Simulation summary

Task: estimate the r2SCAN on HSE06 geometries result for a tin atom occupying an arsenic lattice site (Sn_As) in ZB gallium monoarsenide (charge 0, spin 1/2, about C1 symmetry, nucleus: As with 4 Ga at 2.43 to 2.46 Å, 4.09 Å from the atom with the most spin) (remark: probably depends on the cell's size; sensitive to the k-mesh; the isotropic part lacks core polarization; in a test radical the isotropic part was over 25% off the all-electron value).
Answer: isotropic hyperfine coupling to arsenic-75 9.76 MHz and ⁷⁵As anisotropic hyperfine constant b (A∥ = a + 2b) 10.7 MHz